Simulation summary

Ga-Zn-O in the amorphous phase (Ga:Zn at. ratio 1:2), H atom (of a hydroxyl; nearest O at 0.973 and 1.97 Å; its O has Zn at 1.88 Å (which has 4 O), Zn at 1.90 Å (3 O)) at interstitial H (charge -1; as a hydroxyl; nearest metals Zn at 2.4 Å, Zn at 2.4 Å, Ga at 2.5 Å, Zn at 2.9 Å and Zn at 3.1 Å) / DFT-r2SCAN (remark: such values missed their lab check, which had only other elements; a learned potential made the glass; metals trap two of the electrons, and in HSE06 such forms are almost never as stable as charge +1; includes a lasting rearrangement of the glass) / quadrupolar coupling C_Q(²H): 0.266 MHz / EFG asymmetry parameter η: 0.05
In-Ga-O in the amorphous phase (In:Ga at. ratio 1:2), H atom (neighbours Ga at 1.51 Å (which has 3 O); nearest O at 2.10 and 2.59 Å) at an O vacancy with one H 3.4 Å away (charge +1; as H on metal; the missing O was bonded to 1 In and 3 Ga; the metals nearest to the vacant site are Ga at 1.8 Å, Ga at 2.0 Å, Ga at 2.2 Å, In at 2.7 Å and Ga at 3.3 Å) / LAK on r2SCAN geometries (remark: such values missed their lab check, which had only other elements; a learned potential made the glass) / quadrupolar coupling C_Q(²H): 0.093 MHz / EFG asymmetry parameter η: 0.04
amorphous Ga-Zn oxide (Ga:Zn = 2:1), H atom (neighbours Ga at 1.60 Å (which has 3 O), Zn at 1.97 Å (3 O); nearest O at 2.71 and 2.74 Å) at an O vacancy holding two H (charge 0; as two H on metals; the missing O was bonded to 2 Ga and 1 Zn; nearest metals Ga at 2.0 Å, Zn at 2.0 Å, Ga at 2.3 Å, Ga at 3.2 Å and Ga at 3.2 Å) / LAK on r2SCAN geometries (remark: such values missed their lab check, which had only other elements; a learned potential made the glass) / quadrupolar coupling C_Q(²H): 0.085 MHz / EFG asymmetry parameter η: 0.07